Calculated properties

According to r2SCAN+rVV10, P3 Pb4 Sb1 (P$\bar{3}$) has a shear modulus μ of 12 GPa and a tensile modulus of 32 GPa.